compound, method, remark, reaction barrier referenced to the separately adsorbed reactants [eV]
C₂H₄ + O → CH₂CH + OH reaction with all species adsorbed on Ru(0001), optB88-vdW//rev-vdW-DF2, the same calculation in rev-vdW-DF2 missed its lab check, 1.48